Computed values

Crystal	Space group	System	Theory	Remark	Result
bilayer of GaSe-type Ga2SSe (S-Ga-Ga-Se from the bottom) on H-MoTe2 in AbA AbbA stacking	-	stacking order: bottom → top, anions: uppercase, in-plane lattices: strained to match	r2SCAN+rVV10	not checked against measurements	energy relative to AbA BccB stacking 74.44 meV per unit cell; d_int (distance between the layers' facing atomic planes) 4.040 Å; electrostatic potential difference (vacuum above minus vacuum below) 239.7 mV
α-cristobalite SiO2(101) with 4.9 single silanols per nm²	-	reaction O-SnBr3* + NH3 → O-SnBr2(NH2)* + HBr (co-reactant's ligand exchange; following O-H* + SnBr4 → O-SnBr3* + HBr; the grafted Sn is bonded to one O of the surface), 1.63 nm² cell	transition-state theory on HSE06-D3(BJ)//r2SCAN+rVV10 with a CCSD(T) cluster correction	r2SCAN+rVV10 missed its lab check on barriers; the products lie above the transition state	log_10 r for barrier crossing from the gas phase (r in s⁻¹ per unoccupied site, p = 1 Torr, T = 200 °C) -2.4; log_10 r for barrier crossing from the gas phase (r in s⁻¹ per unoccupied site, p = 1 Torr, T = 300 °C) -1.8; log_10 r for barrier crossing from the gas phase (r in s⁻¹ per unoccupied site, p = 1 Torr, T = 400 °C) -1.4; log10 k for the surface reaction of the adsorbed reactant (k in s⁻¹, 100 °C) -6.1; log10 k for the surface reaction of the adsorbed reactant (k in s⁻¹, 200 °C) -2.2; log10 k for the surface reaction of the adsorbed reactant (k in s⁻¹, 300 °C) 0.4
Nd-doped m-HfO2 (P21/c), 6.25 cat% Nd, with 1.56% compensating O vacancies	-	+2% biaxial strain relative to the polar phase's (111) plane, lowest-energy orientation for this phase, one Hf30Nd2O63 SQS cell	DFT-LDA	not checked against measurements	energy relative to the polar orthorhombic Pca2_1 film -6.3 meV per formula unit
HfZrO4	Pc	Ga on Hf's site next to a vacancy of O, on the O site with 2 Hf + 1 Zr neighbours at a mean 2.11 Å, net spin 1 μB at charge 0 and 0 μB at charge -1	HISS	one charge is never the lowest (negative U); one vibration describes it poorly; the host also self-traps holes; such barriers missed their lab check, and real ones can be far lower	hole capture barrier Eb (classical, CCD, initial charge state q = -1) 1.41 eV; Marcus activation energy for hole capture by the defect in charge state -1 0.69 eV
reaction Ni(tmeda)Cl2* → Ni(tmeda)Cl* + Cl* on Ni/Si-terminated NiSi(111) precovered with 2.6 H per nm²	-	1.54 nm² cell, tmeda: tetramethylethylenediamine	optB88-vdW//rev-vdW-DF2	the same calculation in rev-vdW-DF2 missed its lab check on clean surfaces' barriers; an adsorbed state may be short-lived	forward barrier Ea,fwd, referenced to the adsorbed reactant 0.15 eV
clean AlN(10-10) slab	-	C atom (bonded to 3 H and Pt; C-Pt 2.07 Å) of adsorbed Pt(MeCp)Me3 (with a ligand detached from its metal), surface coverage 1.08 nm⁻²	r2SCAN on r2SCAN+rVV10 geometries	partly dissociated, with a bond stretched by over 18%	ground-state Bader charge of C -0.17 e; final-state Bader charge of C, including the core-hole charge -1.07 e; ΔN_Bader of the adsorbate (core-hole state minus ground state, overestimates charge transfer) 0.21
ScAl	Pm-3m, no. 221	Be dissolved, chemical potentials bounded by the elemental phases or spontaneous vacancy formation, competing compounds not considered	PBEsol on r2SCAN geometries	the same calculation in r2SCAN missed its lab check; may not be converged with the cell's size; this route is in doubt	activation energy for Sc-vacancy-mediated diffusion at equilibrium under Sc-rich conditions, referenced to the most stable site 4.55 eV; activation energy for Sc-vacancy-mediated diffusion at equilibrium under Al-rich conditions, referenced to the most stable site 1.78 eV
pristine (001) facet of m-HfO2	-	F atom (bonded to C, and to Hf of the surface; one of 2 alike) of intact adsorbed CHF3, surface coverage 0.95 nm⁻²	PBEsol ΔSCF on r2SCAN+rVV10 geometries	its lab check passed, but had no case like this; the surface is metastable, as it has a lower form; a bond of the surface opens	F 1s binding energy (referenced to the vacuum level of the adsorbate-free surface, calibrated to one measured line) 694.79 eV
beta-Ga2O3	C2/m	N on O's site next to S on O's site, charge +3, at a 3-fold site of O, C1 symmetry	HSE06 at r2SCAN's lattice	-	length of the N–S bond at the defect center in a supercell of 80 lattice sites with single-k-point sampling 1.621 Å
Ga-Zn-O in the amorphous phase (Ga:Zn at. ratio 1:1)	-	O atom (bonded to 2 Ga and 1 Zn; 2.89 Å from the defect) at an O vacancy holding one H (charge -1; as H on metal; the missing O was bonded to 2 Ga and 1 Zn; nearest metals Ga at 1.8 Å, Ga at 1.8 Å, Zn at 2.4 Å, Zn at 3.0 Å and Zn at 3.3 Å)	r2SCAN meta-GGA	such values missed their lab check; a learned potential made the glass; metals trap two of the electrons	¹⁷O quadrupolar coupling constant C_Q 4.28 MHz; asymmetry parameter η of the electric field gradient tensor 0.68
In-Zn-O in the amorphous phase (In:Zn at. ratio 1:2)	-	O atom (bonded to 1 In and 3 Zn; 2.54 Å from the defect) at interstitial H (charge -1; as a hydroxyl; nearest metals Zn at 2.5 Å, Zn at 2.6 Å, Zn at 2.7 Å, Zn at 2.8 Å and Zn at 2.9 Å)	LAK on r2SCAN geometries	such values missed their lab check; a learned potential made the glass; it may ionize in a larger cell; metals trap two of the electrons, and in HSE06 such forms are almost never as stable as charge +1; includes a lasting rearrangement of the glass	¹⁷O quadrupolar coupling constant C_Q -1.44 MHz
PH3 adsorbed on bare Si(111), with adatoms and rest atoms (2×2)	-	coverage 0.65 per nm², intact	rev-vdW-DF2//r2SCAN+rVV10	the same calculation in r2SCAN+rVV10 missed its lab check; the gap nearly closes, so it's sensitive to the cell and method	adsorption energy, negative when adsorption is favourable -0.39 eV